Computed values

one-shot HSE06 on r²SCAN+rVV10 orbitals and geometries run on freestanding ZrO₂ membrane with (111) faces and 4 cation layers, derived from the polar oIII polymorph (Pca2_1), c as polar axis, positive polar surface functionalized with OH⁻ and negative one with H⁺, areal density 1 per 46 Å² each (remark: not checked against measurements; sensitive to the arrangement of H; the k-mesh can miss a band edge) finished: ionisation energy (polarization's positive face) = 7.29 eV, ionisation energy (polarization's negative face) = 6.96 eV, electron affinity (polarization's positive face) = 1.97 eV, electron affinity (polarization's negative face) = 1.63 eV, theoretical band gap (counting any surface states) = 5.33 eV
one-shot HSE06 on r²SCAN+rVV10 orbitals and geometries run on free-standing (112) slab of tetragonal (P42/nmc) HfO₂ with 8 cation layers, Miller indices referred to a 3.6 × 3.6 × 5.2 Å cell, 1 NH₃ adsorbed per 36 Å² surface cell on each side (remark: not checked against measurements; it may have no barrier to the lower form; sensitive to the arrangement of H; only metastable; the k-mesh can miss a band edge) finished: ionisation energy (mean of both faces) = 6.67 eV, electron affinity (mean of both faces) = 1.77 eV, theoretical band gap (counting any surface states) = 4.89 eV
HSE06 on r²SCAN+rVV10 geometries run on unsupported 5-cation-layer Hf₀.₅Zr₀.₅O₂ (011) slab cleaved from the monoclinic P21/c phase, Hf planes alternating with Zr planes, no capping or adsorbates (remark: not checked against measurements; the k-mesh can miss a band edge) finished: ionisation energy (face with the higher vacuum level) = 7.18 eV, ionisation energy (face with the lower vacuum level) = 6.76 eV, electron affinity (face with the higher vacuum level) = 2.13 eV, electron affinity (face with the lower vacuum level) = 1.71 eV, theoretical band gap (counting any surface states) = 5.06 eV